Calculated properties

CsHgRb (R3m)
functional: vdW-DF-cx
calculated electronic band gap: 0.0 eV

LaW2SbO9 (C2/c)
functional: DFT-r2SCAN
bulk elastic modulus: 43 GPa

sodium superoxide (Pnma), (011) face
functional: DFT-r2SCAN
r²SCAN adsorption energy of H2O: -0.55 eV

Co4PSi3 (R3), (21-31) face, no spin
functional: DFT-r2SCAN
surface formation energy: 1.5 J m-2

Al3VZr2 (P4/mmm), (103) face
functional: DFT-r2SCAN
WF: 4.3 eV

zinc orthotitanate (I-42d)
functional: r2SCAN+rVV10
volumetric mass density: 4.63 g/cm3
formation energy with respect to competing phases: 67 meV/atom
cohesive energy of the solid: 5.14 eV/atom
observed: Zn2TiO4 (spinel, Fd-3m): density 5.12 g/cm³

Ca3Pt2 (C2/m)
functional: DFT-r2SCAN
modulus of elasticity in shear: 21 GPa
modulus of elasticity: 54 GPa

HfLu2S5 (P-1)
functional: DFT-HSE06
calculated direct gap Eg^dir: 2.82 eV
calculated band gap including spin-orbit coupling: 2.57 eV

β-tin(II) selenide
functional: r2SCAN+rVV10
E_exfol: 31.2 meV Å⁻²
E_exf (no vdW term): 14.0 meV Å⁻²

Nd4Cu3Sb8 (P-42m)
functional: DFT-r2SCAN
bulk elastic modulus: 71 GPa

Ba2K2Te3 (I2_13)
functional: r2SCAN+rVV10
magnetic moment per atom: 0.0 Bohr magnetons per atom

Ag2CV2 (P-3m1)
functional: DFT-r2SCAN
volumetric mass density: 8.10 g/cm3
formation energy with respect to competing phases: 125 meV/atom
cohesive energy of the solid: 4.74 eV/atom
density of states at the Fermi energy: 0.59 per eV per atom

Ge2NiO6 (P4_2/mnm), (211) face, no spin
functional: DFT-r2SCAN
surface formation energy: 1.4 J m-2

Hf11N15 (C2/m)
functional: DFT-r2SCAN
volumetric mass density: 10.32 g/cm3
formation energy with respect to competing phases: 102 meV/atom
cohesive energy of the solid: 7.20 eV/atom
density of states at the Fermi energy: 0.31 per eV per atom

HfNiS2 (P3m1)
functional: DFT-HSE06
calculated electronic band gap: 0.7 eV

BiNa6O8Ta (P2), neutral V_O, O-rich
functional: DFT-HSE06
defect formation energy: 1.9 eV

Cu17P9Zn (I-4m2), (211) face
functional: DFT-r2SCAN
surface formation energy: 0.9 J m-2

K2Sc6Te9 (P-62m), (0001) face
functional: DFT-PBEsol
WF: 1.2 eV

TiZn4Zr (F-43m), (211) face
functional: DFT-r2SCAN
surface formation energy: 1.8 J m-2

Hf3N4 (Pnma)
functional: DFT-r2SCAN
magnetic moment per atom: 0.0 Bohr magnetons per atom

AsPt2 (P6_3/mmc), (10-11) face
functional: DFT-r2SCAN
surface formation energy: 1.1 J m-2

La4RbS2Sb3 (R3m)
functional: r2SCAN+rVV10
volumetric mass density: 5.32 g/cm3
formation energy with respect to competing phases: 43 meV/atom
cohesive energy of the solid: 4.97 eV/atom

MnO6TeZn (P312)
functional: r2SCAN+U
calculated electronic band gap: 2.6 eV

Mo6Se8Th (R-3), (11-20) face
functional: DFT-r2SCAN
valence band maximum below the vacuum level: 5.2 eV

K2Se5Th2 (Cmc2_1), (114) face
functional: DFT-r2SCAN
surface formation energy: 0.5 J m-2

Ac8Rh3Pd21 (P4/mmm)
functional: DFT-r2SCAN
calculated electronic band gap: 0.0 eV

ClIn2LiS3 (P4_332)
functional: r2SCAN+rVV10
volumetric mass density: 3.94 g/cm3
formation energy with respect to competing phases: 31 meV/atom
cohesive energy of the solid: 3.61 eV/atom

Al2Ti (C2/m), (001) face
functional: the study of adsorption in HSE06 (starting from r2SCAN's structures)
energy of hydrogen adsorption with the Heyd–Scuseria–Ernzerhof (HSE06) functional: -0.57 eV
energy of nitrogen adsorption with the Heyd–Scuseria–Ernzerhof (HSE06) functional: -1.54 eV
E_ads(H) − E_ads(N) (HSE06): 0.97 eV

HgO3V (P-1)
functional: DD-RSH-CAM with spin-orbit coupling
calculated difference between the lowest direct and fundamental band gaps (E_dir − Eg) in DD-RSH-CAM: 0.25 eV

BaBiInWO6 (P21/m)
functional: DFT-r2SCAN
electronic dielectric permittivity εel (r2SCAN meta-GGA): 5.86

Al7Ga8Mg7MnO32Sc (P1)
functional: DFT-r2SCAN
bulk elastic modulus: 198 GPa

CsEu2La3 (P-3m1)
functional: r2SCAN+rVV10
V/N: 43 A^3/atom